Within r2SCAN, a Ga atom occupying an Al lattice site in delafossite CuAlO2 (R-3m) (1 in every 7 substituted) is found to have a unit-cell edge length a of 2.863 angstrom, a lattice parameter c of 16.97 angstrom, an average nearest-neighbor distance at the 6-coordinate dopant site of 1.970 angstrom and a relative change in mean atomic volume of 1.437 %.
Within r2SCAN, InAl5P2As4 (Pm) is found to have a unit-cell edge length a of 6.954 angstrom, a lattice parameter b of 4.012 angstrom and a lattice parameter c of 9.852 angstrom.
Within r2SCAN, LaRhNiSi2 (I-4m2) is found to have a unit-cell edge length a of 4.108 angstrom, a lattice parameter c of 10.08 angstrom, a density of 6.966 g/cm^3, an average nearest-neighbor distance of 2.542 angstrom and a minimum atomic pair distance r_min of 2.381 angstrom.
A Sn atom occupying a Si lattice site in orthorhombic antiperovskite Sr3SiO (1 in every 8 substituted) was studied in r2SCAN, where its unit-cell edge length a equals 7.153 angstrom, its lattice parameter b equals 10.12 angstrom, its lattice parameter c equals 7.149 angstrom, its average nearest-neighbor distance at the 8-coordinate dopant site equals 3.472 angstrom and its relative change in mean atomic volume equals 0.775 %.
Within r2SCAN+rVV10, V substituting for Pt in PtTe (R-3m) (1 in 14) is found to have a unit-cell edge length a of 3.966 angstrom, a lattice parameter c of 20.18 angstrom, an average nearest-neighbor distance at the 6-coordinate dopant site of 2.607 angstrom and a relative change in mean atomic volume of -0.132 %.
A Se atom occupying a N lattice site (next to 1 Al, 4 Sc and 1 Y) in YSc2AlN4 (Cmmm) (1 in every 16 substituted) was studied in r2SCAN, where its unit-cell edge length a equals 6.413 angstrom, its lattice parameter b equals 9.271 angstrom, its lattice parameter c equals 3.222 angstrom, its average nearest-neighbor distance at the 6-coordinate dopant site equals 2.505 angstrom and its relative change in mean atomic volume equals 4.891 %.
Within r2SCAN, a Cu atom occupying an Au lattice site (next to 10 Au and 2 Sn) in zeta′-Au5Sn (1 in every 20 substituted) (remark: doubtful: the k-mesh, or the interpolation on it, may be too coarse) is found to have a unit-cell edge length a of 5.094 angstrom and a lattice parameter c of 14.55 angstrom.
Within r2SCAN+rVV10, a Sb atom occupying a Te lattice site (site 6 of 7) in ordered W0.5Mo0.5S0.25Te1.75 (P1) (1 in every 14 substituted) is found to have a unit-cell edge length a of 3.491 angstrom, a lattice parameter b of 6.056 angstrom, a lattice parameter c of 14.43 angstrom, an average nearest-neighbor distance at the 3-coordinate dopant site of 2.770 angstrom and a relative change in mean atomic volume of -0.459 %.
Within r2SCAN, Pt2AgTe3 (P-3m1) is found to have a unit-cell edge length a of 7.965 angstrom and a lattice parameter c of 5.367 angstrom.
An Au atom occupying a Cu lattice site (site 2 of 2) in Ag5Cu3 (Pmm2) (1 in every 12 substituted) was studied in PBEsol, where its unit-cell edge length a equals 2.809 angstrom, its lattice parameter b equals 5.647 angstrom, its lattice parameter c equals 7.525 angstrom, its average nearest-neighbor distance at the 12-coordinate dopant site equals 2.752 angstrom and its relative change in mean atomic volume equals 1.377 %.
Within r2SCAN, Mg3CdZn2Te6 (Cm) is found to have a unit-cell edge length a of 19.64 angstrom, a lattice parameter b of 4.489 angstrom and a lattice parameter c of 9.019 angstrom.
As substituting for O in Ba4O3 (P-43m) (1 in 12) was studied in r2SCAN, where its unit-cell edge length a equals 6.131 angstrom, its average nearest-neighbor distance at the 4-coordinate dopant site equals 3.087 angstrom and its relative change in mean atomic volume equals 3.475 %.
Within r2SCAN, Cs2Cd2SPo2 (C2/m) is found to have a unit-cell edge length a of 15.00 angstrom, a lattice parameter b of 4.781 angstrom and a lattice parameter c of 9.175 angstrom.
Within r2SCAN, InAu2Bi (Pmmn) is found to have a unit-cell edge length a of 4.405 angstrom, a lattice parameter b of 5.556 angstrom and a lattice parameter c of 7.860 angstrom.
Mo substituting for Nb in NbPt5Pd2 (I4/mmm) (1 in 5) was studied in r2SCAN, where its unit-cell edge length a equals 3.967 angstrom, its lattice parameter c equals 15.63 angstrom, its average nearest-neighbor distance at the 12-coordinate dopant site equals 2.754 angstrom and its relative change in mean atomic volume equals -0.266 %.
Cd3Hg3S4Se2 (P3m1) was studied in r2SCAN, where its unit-cell edge length a equals 4.242 angstrom and its lattice parameter c equals 20.76 angstrom.
A Cl atom occupying a F lattice site in Rb2NbF6 (P-3m1) (1 in every 18 substituted) was studied in r2SCAN, where its unit-cell edge length a equals 6.183 angstrom, its lattice parameter c equals 4.793 angstrom, its mean nearest-neighbor distance dNN of the dopant site equals 2.437 angstrom and its relative change in mean atomic volume equals 6.040 %.
A Ba atom occupying a Ca lattice site in CaF2 (Fm-3m) (6.25% Ba substitution) was studied in HSE06, where its unit-cell edge length a equals 5.518 angstrom, its average nearest-neighbor distance at the 8-coordinate dopant site equals 2.571 angstrom and its relative change in mean atomic volume equals 2.797 %.
Ge substituting for In (5-fold site) in CsIn3 (I-4m2) (11.1% Ge) was studied in r2SCAN, where its unit-cell edge length a equals 7.125 angstrom, its lattice parameter c equals 16.69 angstrom, its average nearest-neighbor distance at the 5-coordinate dopant site equals 2.869 angstrom and its relative change in mean atomic volume equals -1.390 %.
Within r2SCAN, GaAl5As4Sb2 (P2) is found to have a unit-cell edge length a of 5.843 angstrom, a lattice parameter b of 5.845 angstrom, a lattice parameter c of 9.224 angstrom and a lattice angle β of the conventional cell of 108.5 deg.
A Mn atom occupying a Pt lattice site (site 1 of 3) in Sr2Pt4Zn3Ga (C222) (1 in every 12 substituted) was studied in PBEsol, where its unit-cell edge length a equals 5.884 angstrom, its lattice parameter b equals 6.188 angstrom, its lattice parameter c equals 10.52 angstrom, its average nearest-neighbor distance at the 4-coordinate dopant site equals 2.582 angstrom and its relative change in mean atomic volume equals 0.527 %.
Within HSE06, a Hg atom occupying an In lattice site in InTaO4 (Pnc2) (1 in every 4 substituted) is found to have a unit-cell edge length a of 5.338 angstrom, a lattice parameter b of 4.791 angstrom, a lattice parameter c of 5.747 angstrom, an average nearest-neighbor distance at the 6-coordinate dopant site of 2.239 angstrom and a relative change in mean atomic volume of 1.452 %.
LaSc2NO2 (P-3m1) was studied in r2SCAN, where its unit-cell edge length a equals 3.238 angstrom and its lattice parameter c equals 8.526 angstrom.
Within r2SCAN, a Fe atom occupying a Ni lattice site (4-fold site) in Ca2CoNi3As4 (C222) (1 in every 9 substituted) is found to have a unit-cell edge length a of 5.814 angstrom, a lattice parameter b of 5.793 angstrom, a lattice parameter c of 9.747 angstrom, an average nearest-neighbor distance at the 4-coordinate dopant site of 2.499 angstrom and a relative change in mean atomic volume of 1.304 %.